First-principles data

* NaRhTe<sub>2</sub> in #160: GGA-PBEsol elastic stiffness constant C<sub>44</sub> 7.85 GPa, Poisson's ratio ν<sub>H</sub> in the Hill approximation 0.339, speed of sound (longitudinal, polycrystalline) 3.285 km s⁻¹, transverse wave speed c<sub>T</sub> in a polycrystalline solid 1.622 km s⁻¹, Debye temperature derived from elastic moduli 184.9 K
* ordered In<sub>0.25</sub>Al<sub>0.75</sub>As<sub>0.25</sub>Sb<sub>0.75</sub> in #8, pressure: 3 GPa: TASK calculated smallest direct gap 1.641 eV